Calculated properties

Calculations on a self-trapped hole in In7GaP8 (F-43m) with r²SCAN+rVV10 (remark: no self-trapped carrier was found) yield a polaron self-trapping energy of 0.00 eV.
Calculations on the C14 NbMn₂(101̄1) surface (terminated by 2 Mn over Mn and, on the other side, terminated by Nb over NbMn) with r²SCAN yield a γ_avg of 2.39 J/m2 and a mean direction-averaged surface stress (tensile positive) of 0.7 N/m.
Calculations on In vacancy in AgCdInS3 (Cm) with r²SCAN+rVV10 with HSE06 band edges (remark: further charges may be stable) yield an E_ZPL (hole capture, initial charge 0) of 0.98 eV, a relaxation energy for hole capture in charge state 0 of 0.91 eV, an average vibrational quantum for hole capture by a center of charge 0 of 14 meV, a lower bound to the Huang-Rhys S factor for hole capture at a centre in charge state 0 of 65.6 and a classical activation energy for non-radiative capture of a hole by the defect with charge 0 of 0.00 eV.
With HSE, we obtain for a fluorine substitutional on sulfur (F_{S}) in Rb₃Ac₂BiS₆ (C2/m, #12) (Wyckoff 8j, x = 0.23, y = 0.34, z = 0.71) (remark: further charges may be stable) a charge-state transition level (+/-) referenced to the VBM of 2.54 eV and a charge-state transition level (+/-) under the CBM of 1.22 eV.
With r²SCAN with HSE06 band edges, we obtain for a gallium-on-aluminum antisite (Ga_{Al}) in ZnGaAlO₄ (Imma, #74) (in the growth environment that most promotes this defect) an E_form at the VBM (q = 0) of 0.08 eV.
Calculations on a chromium substitutional on magnesium (Cr_{Mg}) in MgGe₂O₅ (P1̄, #2) with r²SCAN with HSE06 band edges (remark: further charges may be stable) yield a ZPL of the conduction-band-to-defect transition (initial charge state +2) of 3.92 eV, a reorganisation energy λ for electron capture by a centre of charge +2 of 0.92 eV, an average vibrational quantum for electron capture by a centre of charge +2 of 79 meV, a lower limit of the Huang-Rhys parameter for electron capture at q = +2 of 11.7, a classical CC-diagram barrier to nonradiative electron trapping by a defect of charge +2 of 2.45 eV and a PL band maximum ħω_max for radiative capture of a CBM electron in charge state +2 of 3.00 eV.
With r²SCAN+rVV10 with HSE06 band edges, we obtain for a tin substitutional on arsenic (Sn_{As}) in orpiment (arsenic trisulfide) (4e (0.38, 0.18, 0.01), under optimal growth conditions for forming this defect) an E_form at the VBM (q = +1) of 0.61 eV, an E_form at the VBM (q = 0) of 1.29 eV and an E_form at the VBM (q = -1) of 2.33 eV.
Calculations on a beryllium-on-copper antisite (Be_{Cu}) in Cu₂BeSiS₄ (I4̄2m, #121) (in the growth environment that most promotes this defect) with r²SCAN with HSE06 band edges yield an E_form at the VBM (q = +1) of -0.17 eV and an E_form at the VBM (q = -1) of 4.37 eV.
Calculations on TlCu₂TeCl₈ (P1̄, #2) with r²SCAN+rVV10 yield an abs(m_spin) on Cu (SOC) of 0.33 μ_B and a total ms (with SOC) of 1.00 μB per formula unit.
Calculations on interstitial hydrogen (Hᵢ) in LaTa₃O₉ (Pnma, #62) (in the growth environment that most promotes this defect) with r²SCAN with HSE06 band edges yield an E_form at the VBM (q = +1) of -2.14 eV and an E_form at the VBM (q = -1) of 5.03 eV.
With HSE, we obtain for Li on Zn's site next to Li on Zn's site in InGaZnO4 (P2/m) (an ordered alloy) (remark: the host may rearrange around Li_Zn–Li_Zn(+1); a lower state of Li_Zn–Li_Zn(+1) may be missing) a total magnetisation (charge state +1) of 1 μ_B.
Calculations on the BaRh₂Si₉(010) surface (C2/c, #15) (terminated by half a plane of Si over Ba, from the bulk band edges) with HSE yield an electron affinity (EA) of 4.55 eV.